diffusion of silicon along the Σ3 (111)[1-10] symmetrical tilt grain boundary in body-centered cubic molybdenum; RPBE (remark: the same calculation in r2SCAN missed its lab check); segregation energy from its most stable site in bulk Mo (negative if bound) -0.86 eV